RbAsO2 (rubidium metaarsenite) (No. 57)
functional: r²SCAN
density: 4.02 g/cm³
energy above competing phases: -35 meV/atom
cohesive energy: 3.97 eV/atom

Nb3B2S2 (No. 187)
functional: r²SCAN
density: 6.69 g/cm³
cohesive energy: 6.31 eV/atom
states at Fermi level: 0.448 per eV per atom

NaVWO6 (No. 1)
functional: r²SCAN
density: 5.42 g/cm³
energy above competing phases: 58 meV/atom
cohesive energy: 5.78 eV/atom

LaIrAs (No. 109)
functional: r²SCAN
density: 10.15 g/cm³
energy above competing phases: 51 meV/atom
cohesive energy: 5.80 eV/atom
states at Fermi level: 0.52 per eV per atom

Nb2O5 (C2)
functional: r²SCAN
density: 4.36 g/cm³
energy above competing phases: -75 meV/atom
cohesive energy: 6.76 eV/atom
expt.: Nb2O5 (phase not stated): density 4.47 g/cm³ (theoretical (fully dense)), cohesive energy 6.85 eV per atom (atomization enthalpy at 298 K, from measured heats, thermochemical cycle)

Ta4PTe4 (Pbam)
functional: r2SCAN+rVV10
density: 8.99 g/cm³
energy above competing phases: 3 meV/atom
cohesive energy: 5.77 eV/atom
states at Fermi level: 0.26 per eV per atom

Cs2HfCl4F2 (No. 12)
functional: r2SCAN+rVV10
density: 4.02 g/cm³
energy above competing phases: 36 meV/atom
cohesive energy: 4.54 eV/atom

Sn4Se3I2 (No. 164)
functional: r2SCAN+rVV10
density: 5.74 g/cm³
energy above competing phases: 38 meV/atom
cohesive energy: 3.22 eV/atom

LiPtBi (No. 216)
functional: PBEsol
density: 10.90 g/cm³
states at Fermi level: 0.48 per eV per atom

NaSbSe2 (Cc)
functional: r2SCAN+rVV10
density: 4.62 g/cm³
energy above competing phases: 16 meV/atom
cohesive energy: 3.07 eV/atom
expt.: NaSbSe2 (β, NaCl type, high-temperature modification, Fm-3m): density 4.73 g/cm³ (X-ray density)

CoP3 (Im-3)
functional: r²SCAN
density: 4.44 g/cm³
energy above competing phases: -122 meV/atom
cohesive energy: 4.23 eV/atom
states at Fermi level: 0.01 per eV per atom
expt.: density 4.41 g/cm³ (skutterudite, 298 K, X-ray density)

LiCu4In (No. 216)
functional: r²SCAN
density: 7.50 g/cm³
energy above competing phases: 24 meV/atom
cohesive energy: 3.36 eV/atom
states at Fermi level: 0.39 per eV per atom

AgZnMoO4(OH) (No. 62)
functional: r2SCAN+rVV10
density: 5.34 g/cm³
energy above competing phases: 10 meV/atom
cohesive energy: 4.60 eV/atom

NiAs2O6 (No. 162)
functional: r²SCAN
density: 5.79 g/cm³
energy above competing phases: -57 meV/atom
cohesive energy: 4.36 eV/atom

AgPb2SbTe4 (No. 65)
functional: r2SCAN+rVV10
density: 7.70 g/cm³
energy above competing phases: 52 meV/atom
cohesive energy: 3.02 eV/atom
states at Fermi level: 0.03 per eV per atom

Zr2NS2Cl (No. 164)
functional: r2SCAN+rVV10
density: 4.06 g/cm³
energy above competing phases: 5 meV/atom
cohesive energy: 6.02 eV/atom

Li2HfI6 (No. 162)
functional: r2SCAN+rVV10
density: 5.34 g/cm³
energy above competing phases: 63 meV/atom
cohesive energy: 3.21 eV/atom

La4Lu (No. 87)
functional: r²SCAN
density: 6.75 g/cm³
cohesive energy: 3.98 eV/atom
states at Fermi level: 1.37 per eV per atom

K2NiF5 (No. 123)
functional: r2SCAN+U
density: 3.00 g/cm³
energy above competing phases: 1 meV/atom

Li2GeSiO5 (No. 1)
functional: r2SCAN+rVV10
density: 3.03 g/cm³
energy above competing phases: 122 meV/atom
cohesive energy: 5.29 eV/atom

orthorhombic CsAgCl2
functional: r2SCAN+rVV10
density: 4.47 g/cm³
energy above competing phases: -10 meV/atom
cohesive energy: 3.16 eV/atom

ZrIrGe (No. 62)
functional: r²SCAN
density: 11.75 g/cm³
energy above competing phases: -96 meV/atom
cohesive energy: 6.53 eV/atom
states at Fermi level: 0.58 per eV per atom

Zn2(AsO4)(OH) (Pnnm)
functional: r2SCAN+rVV10
density: 4.51 g/cm³
energy above competing phases: -14 meV/atom
cohesive energy: 4.08 eV/atom
expt.: density 4.352 g/cm³ (adamite, natural mineral)

CrP3 (No. 62), NM calculation
functional: r²SCAN
density: 4.16 g/cm³
cohesive energy: 3.66 eV/atom
states at Fermi level: 0.608 per eV per atom